Calculated properties

formula & symmetry & system & functional & remark & result \\
\hline
zincblende GeSi & - & La$_{\mathrm{Ge}}$ defect, ordered structure, charge state -1, off-center La resembling an interstitial–vacancy pair, free-carrier scattering neglected, defect concentration 1 × 10²⁰ cm⁻³ & HSE06 (partly with r²SCAN force constants) + T-matrix and Boltzmann transport & the same calculation in r2SCAN missed its lab check on dopants that give free carriers; from a small supercell, whose images affect the defect strongly; the real, disordered material conducts heat much less well; rough, as an atom is too loosely held to be harmonic & lattice thermal conductivity κ$_L$ at 200 K 29.3 W m-1 K-1; lattice thermal conductivity κ$_L$ at 400 K 19.0 W m-1 K-1; lattice thermal conductivity κ$_L$ at 600 K 15.4 W m-1 K-1 \\
the reaction CF* → C* + F* on Ru(0001) & - & - & r²SCAN+rVV10//rev-vdW-DF2 & the same calculation in rev-vdW-DF2 missed its lab check & energy barrier for the surface reaction from the adsorbed initial state 0.96 eV \\
Hf(OiPr)4 adsorbed on dried amorphous SiO2, with strained, exposed Si and 1.4 free OH per nm² & - & coverage 0.34 per nm², reacted: split into HfC9H21O3 (on O and Si) and C3H7O (on Si), 1 Hf-O bond opened & HSE06-D3//r²SCAN+rVV10 & the same calculation in r2SCAN+rVV10 missed its lab check; one small patch, and a learned potential made the glass; counts from the monomer, though the vapour can be largely dimers; the surface is metastable, as it has a lower form; other products may be lower & E$_{ads}$ for reactive adsorption from the gas phase (negative if exothermic) -5.08 eV \\
exchange reaction NbI$_5$(g) + Si$_2$H$_6$(g) → NbHI$_4$(g) + SiH$_3$SiH$_2$I(g) & - & - & PW6B95-D3(BJ)//ωB97X-D3(BJ) & not checked against measurements & ΔH‡ (298 K, singlet path, vs. separated reactants) 40.7 kJ mol⁻¹ \\
amorphous InGaZnO$_4$ surface at a coverage of 6.9 OH per nm² & - & surface Zn atom (bonded to 3 O, and to Cl of the adsorbate; 0.9 Å below the adsorbate-free surface's top heavy atom) beside intact adsorbed TaCl5, at a coverage of 0.86/nm² & r²SCAN ΔSCF on r²SCAN+rVV10 geometries & its lab check passed, but had no case like this; one small patch, and a learned potential made the glass; the surface is metastable, as it has a lower form; at best metastable, as a reacted form is lower; a bond of the surface opens & Zn 2p3/2 BE shift from the substrate signal 0.45 eV; Zn 2p3/2 initial-state shift vs. the substrate line 0.31 eV; relaxation contribution to the Zn 2p3/2 chemical shift with respect to the substrate peak 0.14 eV \\
hydroxylated monoclinic HfO$_2$(-111) surface (2.3 terminal OH/nm², 2.3 bridging OH/nm²) & - & Hf atom (in C6H17HfN2; bonded to H and 2 N, and to 2 O of the surface) of the adsorbed product of the step O-Hf(NEtMe)3* → O-HfH(NEtMe)2* + MeN=CHMe (earlier: Hf(NEtMe)4 binds at O-H and loses NEtMe as HNEtMe), at a coverage of 0.76/nm² & HSE06 ΔSCF on r²SCAN+rVV10 geometries & its lab check passed, but had no case like this; its calibration, in a metal, may not carry over; the product may have lower forms; less sure for a transition metal in a compound & Hf 4f7/2 BE (vs. E$_{vac}$ of the adsorbate-free surface, one-point calibration to experiment) 20.54 eV \\
isolated Cu adatom at an Sb-alloyed A-type step edge on Cu(111) (Sb in alternate edge sites) & - & - & transition-state theory on r²SCAN+rVV10 & this method missed its lab check on barriers; the adatom is metastable, as it's lower once it enters or rearranges the surface; the added element's arrangement is assumed & hop frequency per pathway on the terrace at 25 °C 4.1e+10 s⁻¹; hop frequency per pathway on the terrace at 100 °C 8.9e+10 s⁻¹ \\
HfSiO$_4$ in the amorphous state & - & reaction Hf-O + HCl → Hf-Cl + H-O of one molecule with one Hf-O bond, one bond selected for low E$_{product}$, r = 1.95 Å, θ(Hf–O–Hf) = 107°, nearest neighbors of attacked Hf: 6 O, of leaving O: 2 Hf & r²SCAN+rVV10 & this method missed its lab check on reaction energies; a learned potential made the glass; other bonds change too; the search is unsure in glasses with a metal; the molecule splits at another bond first; the attacked bond doesn't fully break & reaction Gibbs energy at 25 °C and 1 bar partial pressure of each gas -0.90 eV; reaction Gibbs energy at 400 °C and 1 bar partial pressure of each gas -0.35 eV; reaction Gibbs energy at 900 °C and 1 bar partial pressure of each gas 0.35 eV \\
germanium-doped Hf$_{0.5}$Zr$_{0.5}$O$_2$ in the polar Pca2_1 phase, Ge on 6.25% of cation sites & - & in-plane lattice fixed to the polar phase's (111) plane at 0% biaxial strain, most stable orientation of this phase, one Hf$_{15}$Zr$_{15}$Ge$_2$O$_{64}$ special quasirandom structure & PBEsol & not checked against measurements & smallest pseudocubic lattice constant 5.006 Å; b$_{pc}$ (a$_{pc}$ ≤ b$_{pc}$ ≤ c$_{pc}$) 5.038 Å; long-axis lattice parameter of the pseudocubic cell 5.274 Å \\
the gas-phase reaction HfCp(NMe2)3 + NH3 → HfCp(NH2)(NMe2)2 + HNMe2 & - & - & r²SCAN-D4//PBE0-D3(BJ) & not checked against measurements & reaction enthalpy ΔH$_r$ at T = 298 K 0.0 kJ mol⁻¹ \\
SiO$_2$-covered Si(111) & - & Si atom (bonded to 4 O at 1.60 to 1.62 Å; 4.0 Å from the defect's centre; 2.4 Å into the amorphous SiO2 from the interface) at interstitial H (charge -1; 0.6 Å into the amorphous SiO2 from the interface) in a stack & HSE06 ΔSCF & atoms' shifts narrowly missed their lab check; one small model of the interface; a lower structure may be missing; the frozen core made Si's shifts 12% too large in test molecules & defect-induced shift in the Si 2p binding energy of the same atom -0.40 eV \\
porous organosilicate glass (SiCOH) with two methyl groups to three Si (modelled as Si27C18O45H54) & - & one triplet O2 molecule, at one cell's bottleneck, centred 2.96 Å from the nearest atom of the undisturbed glass, closest contact O to H 2.92 Å & r²SCAN+rVV10 & not checked against measurements; the glass is a bond-switching model; the search can miss sites where the gas takes an electron or reacts; a lower path may be missing; the top is approximate, as no saddle converged & activation energy of permeability (peak of the lowest-barrier path across the glass, gas-phase reference) -0.12 eV; migration energy E$_m$ (deepest site to the peak of the lowest-barrier path across the glass) 0.08 eV; change in the permeation barrier due to zero-point motion 0.01 eV \\
amorphous WO$_3$ with 4.1 OH/nm² (model of the native oxide on W) & - & reaction C2H5O* + H* → EtOH at a full inhibitor layer of ethanol (bound by EtOH + OH* → C2H5O* + H2O; 3.4 per nm²), cell footprint 1.46 nm² & r²SCAN+rVV10 & this method missed its lab check on layers' densities and losses; may be too low, as electrons probably enter the slab's coarsely sampled conduction band; one patch of a glass that a learned potential made & activation barrier 0.28 eV; energy change of reaction, with the products still adsorbed 0.23 eV; reaction energy after desorption of the gaseous product 2.15 eV; reaction energy for desorption of the gaseous product 1.92 eV \\
Ba1 Mg1 Si1 & P4/nmm, no. 129 & r2SCAN lattice parameters and atomic positions & r²SCAN + Boltzmann transport with a constant relaxation time & this method missed its lab check on Hall coefficients for a constant mean free path; its Fermi surface is small, so slight doping could change this greatly; the mean Hall coefficient's sign depends on the scattering that is assumed; so anisotropic that a polycrystal's value can lie far from the mean & ordinary low-field Hall coefficient R$_H$ for B ∥ a at 295 K (negative for electrons) -32.8 ×10⁻¹⁰ m³/C; low-field ordinary R$_H$ (295 K, H ∥ c) -28.9 ×10⁻¹⁰ m³/C; direction-averaged ordinary low-field Hall coefficient R$_H$ at 295 K (negative for electrons) -31.5 ×10⁻¹⁰ m³/C \\
gaseous Te(vinyl)2 & - & name: divinyltellurium & PBE0-D3(BJ)//ωB97X-D3(BJ) & not checked against measurements & vertical ionisation energy (VIE) 7.68 eV; adiabatic IP 7.51 eV \\
the gas-phase silylation Rh(acac)(cod) + Si2H6 → Rh(SiH3)(cod) + SiH3OC(CH3)(CHC(CH3)(O)) & - & acac: acetylacetonate, cod: 1,5-cyclooctadiene & ωB97M-V//ωB97X-D3(BJ) & not checked against measurements & enthalpy change of the reaction at 298 K 97.7 kJ mol⁻¹; Gibbs free energy of reaction at 100 °C and 1 bar 81.9 kJ mol⁻¹; Gibbs free energy of reaction at 200 °C and 1 bar 77.6 kJ mol⁻¹; Gibbs free energy of reaction at 300 °C and 1 bar 73.4 kJ mol⁻¹; Gibbs free energy of reaction at 400 °C and 1 bar 69.2 kJ mol⁻¹ \\
strontium titanate & Pm-3m, no. 221 & cubic perovskite structure, in tension along [111], other stresses relaxed & r2SCAN & in r2SCAN the structure is unstable, or nearly so, even before it's strained; run without spin, though a magnetic state lies lower at the highest stress & ε$_{trans}$ along [1-10] at ε$_{axial}$ = +1% -0.2 %; ε$_{trans}$ along [1-10] at ε$_{axial}$ = +2.5% -0.6 %; ε$_{trans}$ along [1-10] at ε$_{axial}$ = +5% -1.1 %; ε$_{trans}$ along [1-10] at ε$_{axial}$ = +7.5% -1.6 %; ε$_{trans}$ along [1-10] at ε$_{axial}$ = +10% -2.0 %; ε$_{trans}$ along [1-10] at ε$_{axial}$ = +12.5% -2.4 % \\
monoclinic gallium oxide & - & Al$_{\mathrm{Ga}}$-O$_{\mathrm{i}}$ complex, charge -1, spin 1/2, on the Ga site with 6 O at a mean 2.00 Å, about C1 symmetry, nucleus: Ga with 5 O at 1.87 to 2.00 Å, 2.0 Å from the atom with the most spin & r²SCAN on HSE06 geometries & this charge is never the stable one; the isotropic part lacks core polarization; in a test radical the isotropic part was over 25% off the all-electron value & ⁶⁹Ga isotropic hyperfine coupling -75.4 MHz; ⁶⁹Ga anisotropic hyperfine parameter b (A∥ = a + 2b) -1.28 MHz \\
amorphous MoO3 with 4.1 OH per nm² (a model of molybdenum's native oxide) & - & HfI4 adsorbed, 1.46 nm² cell & r²SCAN+rVV10 & not checked against measurements; includes a rearrangement of the surface; one patch of a glass that a learned potential made & ΔE$_{ads}$ for the molecularly adsorbed state (negative = stable) -1.58 eV \\
pseudomorphic Pt on monolayer WS2 & - & - & rev-vdW-DF2 & the same calculation in r2SCAN+rVV10 missed its lab check on wetting & energy per atom to add ML 1, referenced to strain-free bulk metal (negative if wetting) 1.93 eV; ΔE per atom for adding monolayer 2 from unstrained bulk metal 0.27 eV; ΔE per atom for adding monolayer 3 from unstrained bulk metal 0.16 eV; difference in surface energy between the 1 ML-covered and clean substrate, film atoms referenced to the bulk metal 3.54 J m⁻² \\
polar orthorhombic ZrO$_2$ (space group Pca2₁) & - & (001) thin film, -1% biaxial misfit strain, collective polarization reversal with O²⁻ moving across the cation layers, via space group Pbcm & PBEsol & the same calculation in r2SCAN+rVV10 missed its lab check; real films switch at far lower fields & intrinsic E$_c$ from the steepest slope of the path (forward) 14.9 MV/cm; E$_c$,int from the path's maximum slope, backward direction 14.8 MV/cm \\
hydrogen loss from adsorbed SiHF$_2$ (SiHF$_2$* → SiF$_2$* + H*) on the Ni/Si-terminated NiSi(010) slab with bulk axes b < a < c & - & - & RPBE//rev-vdW-DF2 & not checked against measurements & ΔE$_r$ (each adsorbed species calculated separately) -0.41 eV \\
amorphous In-Ga oxide (In:Ga = 3:1) & - & O atom (bonded to 1 In and 2 Ga at 1.83 to 2.14 Å), defect-free, quenched sample 4 & r2SCAN & such values missed their lab check; a learned potential made the glass & ¹⁷O quadrupole coupling C_Q (eQV_zz/h) 5.13 MHz; η (EFG) 0.77 \\
gas-phase bond fission of MoH$_2$Cl$_4$ yielding MoHCl$_4$ + H & - & - & B2GP-PLYP-D3(BJ)//ωB97X-D3(BJ) & not checked against measurements; the neutral has a lower form & bond dissociation energy (BDE) at 0 K 1.53 eV \\
CH$_3$C(CH$_3$)N* → CH$_3$C(CH$_2$)N* + H* on Mo(111) & - & - & harmonic transition-state theory on RPBE//rev-vdW-DF2 & - & log10(k$_1$/s⁻¹), forward step, T = 200 °C 10.5; log10(k$_1$/s⁻¹), forward step, T = 300 °C 10.9; log10(k$_1$/s⁻¹), forward step, T = 400 °C 11.2; log10 of the reverse rate constant in s⁻¹ at 300 °C, per site at unit coverages 6.6 \\
tantalum incorporated at one Si lattice site 4.1 Å beneath the NbSi$_2$(10-12) surface (Si-terminated) & - & - & rev-vdW-DF2 & - & signed vertical distance of Ta above the clean slab's top atoms -3.99 Å; off-site relaxation distance of tantalum 0.20 Å; d$_{min}$(Ta–Si) 2.67 Å; d$_{min}$(Ta–Nb) 2.71 Å; Bader charge of the tantalum atom 0.58 e; maximum host-atom displacement Δr$_{max}$ 0.25 Å \\
tantalum nitride & P-6m2, no. 187 & WC-type structure, in hydrostatic tension & r2SCAN & - & interatomic distance of the most elongated Ta-N neighbor pair at 0% average linear strain 2.226 Å; interatomic distance of the most elongated Ta-N neighbor pair at 0.8% average linear strain 2.243 Å; interatomic distance of the most elongated Ta-N neighbor pair at 2% average linear strain 2.269 Å; interatomic distance of the most elongated Ta-N neighbor pair at 4% average linear strain 2.313 Å; interatomic distance of the most elongated Ta-N neighbor pair at 6% average linear strain 2.357 Å; interatomic distance of the most elongated Ta-N neighbor pair at 8% average linear strain 2.401 Å \\
a-Al$_2$O$_3$ with a surface OH coverage of 7.2 per nm² & - & reaction [C6H13S]* + MoCl5 → Cl* + [C6H13S]MoCl4 at a full inhibitor layer of hexanethiol (bound by HexSH + OH* → C6H13S* + H2O; 4.5 per nm²), in-plane cell area 1.11 nm², pressure of the gas 10 Pa & transition-state theory on rev-vdW-DF2//r²SCAN+rVV10 & not checked against measurements; from a constrained structure, not a true saddle; one patch of a glass that a learned potential made; the slab has a lower form; the top may be a constrained point on the way into the layer; with estimated vibrations & Arrhenius activation energy at 400 °C, relative to the adsorbed state 0.86 eV; log10(k/s⁻¹) from the adsorbed state at 400 °C 3.9; log10 of the reaction probability at 400 °C -10.1 \\
a-TiO$_2$ with a surface OH coverage of 4.1 per nm² & - & reaction O-H* + Ru(tmm)(CO)3 → O-Ru(CO)3(tmm·H)* (Ru(tmm)(CO)3 = tricarbonyl(trimethylenemethane)ruthenium) at a full inhibitor layer of (dimethylamino)trimethylsilane (bound by SiMe3(NMe2) + H* → SiC3H9* + C2H7N; 3.4 per nm²), less one molecule per cell,, cell footprint 1.46 nm² & r²SCAN+rVV10 & one patch of a glass that a learned potential made & reacting H···C separation at the transition state 1.53 Å; reacting Ru···O separation at the transition state 2.21 Å; reacting O···H separation at the transition state 1.11 Å; reacting Ru···C separation at the transition state 3.36 Å \\
Zr substituting for Ni at the Σ9 (221)[1-10] symmetric tilt grain boundary in CsCl-type NiAl & - & one Zr atom per 0.25 nm² of boundary, pulled along its normal at 0 K with the lateral lattice held, 56-site bicrystal 4.0 Å across at its narrowest with boundaries 14 Å apart & RPBE & not checked against measurements; a lower structure of the boundary may exist; a rearranged structure's, as it gave way in part first, so it may depend much on the loading steps; usually a few % past an instability & theoretical strength σ$_{th}$ (maximum normal stress in tension) 16.7 GPa \\
N_O in amorphous In-Zn oxide (In:Zn = 1:2) & - & O site originally coordinated by four Zn atoms at 1.88, 1.92, 1.94 and 2.12 Å & DD-PBE0 & a learned potential made the glass; not checked against measurements, and a related check on crystals missed; a single hole may be bound too weakly; one site in one model & U_eff 0.31 eV \\
gas-phase oxidative addition MoCp(CO)(NO) + CH3CH2I → Mo(C2H5)CpI(CO)(NO) & - & - & ωB97X-D3(BJ) (ωB97X-V for some structures) & - & Δ$_r$S(298 K, 1 bar) -190.0 J/(mol K); ZPE correction to ΔH$_{rxn}$ 6.8 kJ mol⁻¹ \\